Calculated properties

RhSi (Pnma), randomly placed Rh vacancies, 6.0 per 100 lattice sites, or 12% of the Rh sites
functional: r2SCAN on PBEsol geometries
estimated relative weight of Si states in the Fermi-level PDOS: 13 %
estimated relative weight of Rh states in the Fermi-level PDOS: 87 %

Al₃V (vanadium trialuminide) (I4/mmm), Al randomly substituted for V, DO22 structure, 6.2 defects/100 lattice sites = 25% of V positions
functional: r2SCAN on PBEsol geometries
estimated relative weight of Al states in the Fermi-level PDOS: 18 %
estimated relative weight of V states in the Fermi-level PDOS: 82 %

IrAl₃ (P6₃/mmc), vacancies created by randomly removing Al atoms, defect-to-lattice-site ratio 6.2:100, corresponding to 8% of the aluminum positions
functional: r2SCAN on PBEsol geometries
remark: the perfect host distorts too
estimated relative weight of Al states in the Fermi-level PDOS: 26 %
estimated relative weight of Ir states in the Fermi-level PDOS: 74 %

Al3Li (Pm-3m), randomly placed Li vacancies, 5.8 per 100 lattice sites, or 23% of the Li sites
functional: r2SCAN on PBEsol geometries
estimated relative weight of Li states in the Fermi-level PDOS: 9 %
estimated relative weight of Al states in the Fermi-level PDOS: 91 %

FeSi₂ in the amorphous state, melt-quenched, begun with parallel moments
functional: DFT-PBEsol
remark: a learned potential made the glass
approximate iron share of the summed partial densities of states at the Fermi energy: 86 %
approximate silicon share of the summed partial densities of states at the Fermi energy: 14 %

RuAl (ruthenium monoaluminide) (Pm3̄m), randomly distributed substitutional Cu on Ru sites, defect-to-lattice-site ratio 2.8:100, corresponding to 6% of the ruthenium positions
functional: r2SCAN on PBEsol geometries
estimated relative weight of Ru states in the Fermi-level PDOS: 99 %
estimated relative weight of Al states in the Fermi-level PDOS: 0.0 %
estimated relative weight of Cu states in the Fermi-level PDOS: 1 %

Al3Sc (Pm-3m), randomly placed Sc atoms on Al sites, 5.8 per 100 lattice sites, or 8% of the Al sites
functional: r2SCAN on PBEsol geometries
estimated relative weight of Sc states in the Fermi-level PDOS: 81 %
estimated relative weight of Al states in the Fermi-level PDOS: 19 %

TaC (tantalum monocarbide) (Fm3̄m), randomly distributed substitutional Si on Ta sites, defect-to-lattice-site ratio 5.8:100, corresponding to 12% of the tantalum positions
functional: r2SCAN on PBEsol geometries
estimated relative weight of Ta states in the Fermi-level PDOS: 80 %
estimated relative weight of C states in the Fermi-level PDOS: 16 %
estimated relative weight of Si states in the Fermi-level PDOS: 3 %

ReAl₆ (Cmcm), site-exchange disorder, degree of long-range order η = 0.00, 1 for perfect order, 0 for a random alloy
functional: r2SCAN on PBEsol geometries
remark: the perfect host distorts too; the lattice partly rebuilt itself on relaxing; a cell changed shape, which a film might not allow; not fully relaxed
estimated relative weight of Al states in the Fermi-level PDOS: 38 %
estimated relative weight of Re states in the Fermi-level PDOS: 62 %

amorphous HfSi, melt-quenched
functional: r2SCAN on PBEsol geometries
remark: a learned potential made the glass
approximate hafnium share of the summed partial densities of states at the Fermi energy: 86 %
approximate silicon share of the summed partial densities of states at the Fermi energy: 14 %

HfN (Fm-3m), randomly placed Cl atoms on N sites, 5.8 per 100 lattice sites, or 12% of the N sites
functional: r2SCAN on PBEsol geometries
estimated relative weight of Hf states in the Fermi-level PDOS: 84 %
estimated relative weight of N states in the Fermi-level PDOS: 15 %
estimated relative weight of Cl states in the Fermi-level PDOS: 1 %

CaSi2 (R-3m), randomly placed Ca atoms on Si sites, 6.1 per 100 lattice sites, or 9% of the Si sites
functional: r2SCAN on PBEsol geometries
remark: the lattice partly rebuilt itself on relaxing; a cell changed shape, which a film might not allow
estimated relative weight of Ca states in the Fermi-level PDOS: 51 %
estimated relative weight of Si states in the Fermi-level PDOS: 49 %

Al₃Ni in the amorphous state, quenched from the melt
functional: r2SCAN on PBEsol geometries
remark: not fully relaxed; a learned potential made the glass
approximate aluminum share of the summed partial densities of states at the Fermi energy: 34 %
approximate nickel share of the summed partial densities of states at the Fermi energy: 66 %

WSi₂ (tungsten silicide) (I4/mmm), randomly distributed substitutional Ge on Si sites, defect-to-lattice-site ratio 5.8:100, corresponding to 9% of the silicon positions
functional: r2SCAN on PBEsol geometries
estimated relative weight of W states in the Fermi-level PDOS: 82 %
estimated relative weight of Si states in the Fermi-level PDOS: 15 %
estimated relative weight of Ge states in the Fermi-level PDOS: 2 %

Ti (titanium) (P6₃/mmc), randomly distributed substitutional Si on Ti sites, c = 3.1/100 per lattice site
functional: r2SCAN on PBEsol geometries
estimated relative weight of Ti states in the Fermi-level PDOS: 100 %
estimated relative weight of Si states in the Fermi-level PDOS: 0.0 %

TaN (tantalum mononitride) (P6̄m2), randomly distributed substitutional H on N sites, defect-to-lattice-site ratio 5.9:100, corresponding to 12% of the nitrogen positions
functional: r2SCAN on PBEsol geometries
estimated relative weight of Ta states in the Fermi-level PDOS: 93 %
estimated relative weight of N states in the Fermi-level PDOS: 6 %
estimated relative weight of H states in the Fermi-level PDOS: 1 %

Mo₂N (dimolybdenum nitride) (I4₁/amd), randomly distributed substitutional Al on Mo sites, defect-to-lattice-site ratio 6.2:100, corresponding to 9% of the molybdenum positions
functional: r2SCAN on PBEsol geometries
remark: the perfect host distorts too; even the perfect host changes shape in PBEsol, so it may not keep this structure
estimated relative weight of Mo states in the Fermi-level PDOS: 94 %
estimated relative weight of N states in the Fermi-level PDOS: 6 %
estimated relative weight of Al states in the Fermi-level PDOS: 0.0 %

Al₃Nb (niobium trialuminide) (I4/mmm), vacancies created by randomly removing Al atoms, DO22 structure, 6.2 defects/100 lattice sites = 8% of Al positions
functional: r2SCAN on PBEsol geometries
estimated relative weight of Al states in the Fermi-level PDOS: 8 %
estimated relative weight of Nb states in the Fermi-level PDOS: 92 %

W₂N in the amorphous state, quenched from the melt
functional: r2SCAN on PBEsol geometries
remark: a learned potential made the glass
approximate tungsten share of the summed partial densities of states at the Fermi energy: 93 %
approximate nitrogen share of the summed partial densities of states at the Fermi energy: 7 %

WC (tungsten monocarbide) (P6̄m2), vacancies created by randomly removing C atoms, defect-to-lattice-site ratio 5.9:100, corresponding to 12% of the carbon positions
functional: r2SCAN on PBEsol geometries
estimated relative weight of W states in the Fermi-level PDOS: 95 %
estimated relative weight of C states in the Fermi-level PDOS: 5 %

AlIr (Pm3̄m), site-exchange disorder, degree of long-range order η = 0.51, 1 for perfect order, 0 for a random alloy
functional: r2SCAN on PBEsol geometries
remark: the lattice partly rebuilt itself on relaxing; a cell changed shape, which a film might not allow; not fully relaxed
estimated relative weight of Ir states in the Fermi-level PDOS: 96 %
estimated relative weight of Al states in the Fermi-level PDOS: 4 %

Ta₂N (tantalum heminitride) (P3̄m1), randomly distributed substitutional Cl on N sites, defect-to-lattice-site ratio 6.1:100, corresponding to 18% of the nitrogen positions
functional: r2SCAN on PBEsol geometries
remark: many defects may have changed form on relaxing; not fully relaxed
estimated relative weight of Ta states in the Fermi-level PDOS: 95 %
estimated relative weight of N states in the Fermi-level PDOS: 4 %
estimated relative weight of Cl states in the Fermi-level PDOS: 1 %

Ti₃Al (trititanium aluminide) (P6₃/mmc), randomly distributed substitutional Al on Ti sites, defect-to-lattice-site ratio 6.2:100, corresponding to 8% of the titanium positions
functional: r2SCAN on PBEsol geometries
estimated relative weight of Ti states in the Fermi-level PDOS: 99 %
estimated relative weight of Al states in the Fermi-level PDOS: 1 %

Rh (metallic rhodium) (Fm3̄m), randomly distributed C interstitials, c = 5.8/100 per lattice site
functional: r2SCAN on PBEsol geometries
estimated relative weight of Rh states in the Fermi-level PDOS: 100 %
estimated relative weight of C states in the Fermi-level PDOS: 0.0 %

ZrSi₂ (zirconium disilicide) (Cmcm), randomly distributed O interstitials, c = 11.8/100 per lattice site
functional: r2SCAN on PBEsol geometries
estimated relative weight of Zr states in the Fermi-level PDOS: 66 %
estimated relative weight of Si states in the Fermi-level PDOS: 29 %
estimated relative weight of O states in the Fermi-level PDOS: 5 %

Co (cobalt metal) (P6₃/mmc), randomly distributed substitutional P on Co sites, c = 6.2/100 per lattice site, FM starting guess
functional: DFT-PBEsol
estimated relative weight of Co states in the Fermi-level PDOS: 99 %
estimated relative weight of P states in the Fermi-level PDOS: 1 %

RhAl (rhodium aluminide) (Pm3̄m), randomly distributed substitutional Cu on Al sites, defect-to-lattice-site ratio 6.1:100, corresponding to 12% of the aluminum positions
functional: r2SCAN on PBEsol geometries
estimated relative weight of Rh states in the Fermi-level PDOS: 89 %
estimated relative weight of Al states in the Fermi-level PDOS: 2 %
estimated relative weight of Cu states in the Fermi-level PDOS: 9 %

Ti₅Si₃ (pentatitanium trisilicide) (P6₃/mcm), site-exchange disorder, degree of long-range order η = 0.76, 1 for perfect order, 0 for a random alloy
functional: r2SCAN on PBEsol geometries
estimated relative weight of Ti states in the Fermi-level PDOS: 97 %
estimated relative weight of Si states in the Fermi-level PDOS: 3 %

NiSi (nickel monosilicide) (Pnma), randomly distributed substitutional Ge on Si sites, defect-to-lattice-site ratio 6.2:100, corresponding to 12% of the silicon positions
functional: r2SCAN on PBEsol geometries
estimated relative weight of Ni states in the Fermi-level PDOS: 80 %
estimated relative weight of Si states in the Fermi-level PDOS: 17 %
estimated relative weight of Ge states in the Fermi-level PDOS: 4 %

Pd₂Si (dipalladium silicide) (P6̄2m), randomly distributed O interstitials, c = 12.2/100 per lattice site
functional: r2SCAN on PBEsol geometries
remark: from only two cells; the lattice partly rebuilt itself on relaxing; a cell changed shape, which a film might not allow
estimated relative weight of Si states in the Fermi-level PDOS: 11 %
estimated relative weight of Pd states in the Fermi-level PDOS: 82 %
estimated relative weight of O states in the Fermi-level PDOS: 7 %

Cu₂₀Si₈₀ in the amorphous state, quenched from the melt
functional: r2SCAN on PBEsol geometries
remark: not fully relaxed; a learned potential made the glass
approximate copper share of the summed partial densities of states at the Fermi energy: 39 %
approximate silicon share of the summed partial densities of states at the Fermi energy: 61 %

amorphous MoSi2, melt-quenched
functional: r2SCAN on PBEsol geometries
remark: a learned potential made the glass
approximate molybdenum share of the summed partial densities of states at the Fermi energy: 85 %
approximate silicon share of the summed partial densities of states at the Fermi energy: 15 %